First-principles data

crystal	space group	system	functional	result
RbCr3O8	C2/m	-	r²SCAN+U	highest phonon frequency 1033 cm-1; mean phonon frequency 404 cm-1; Debye temperature of the mean phonon frequency 775 K; widest phonon gap 334 cm-1; zero point energy 75.2 meV/atom; isochoric specific heat at 298 K 0.585 J/(g K)
ZrPtBa2O6	Fm-3m, #225	n-type carriers	HSE06 + spin-orbit coupling	Seebeck coefficient at 300 K (doping 1e+18 per cm³) -628 μV/K; Seebeck coefficient at 300 K (doping 1e+19 per cm³) -429 μV/K; Seebeck coefficient at 300 K (doping 1e+20 per cm³) -233 μV/K; Seebeck coefficient at 300 K (doping 1e+21 per cm³) -56 μV/K